## Mo segregant at the N-terminated Ir(111)/TiN(111) coincidence interface, one solute atom per 1.02 nm², matched at 16:13 surface cells, rotated by 13.9°, TiN strained by 0.8% and 0.8%
r2SCAN results
remark: not checked against measurements; an idealized interface, with no sites tried inside the TiN
E_seg^FS, solute from a bulk substitutional site in Ir to the Ir fracture surface (negative = binding): -0.82 eV

## coherent Ir(111)/Ru(0001) interface doped with Cu, one solute atom per 0.77 nm², matched at 1:1 surface cells, rotated by 0°, Ru strained by 0.5% and 0.5%
r2SCAN results
remark: not checked against measurements; an idealized interface, with no sites tried inside the Ru; the conductor would break within itself first
E_seg^FS, solute from a bulk substitutional site in Ir to the Ir fracture surface (negative = binding): -0.34 eV

## Mo segregated at the Σ9 (114)[1-10] symmetric tilt grain boundary in fcc Ir, one solute atom per 1.25 nm²
r2SCAN results
remark: not checked against measurements; the parted cell's thin grains changed as it relaxed
surface segregation energy from a substitutional site in bulk Ir, solute left at its as-cleaved site (negative if bound): 0.35 eV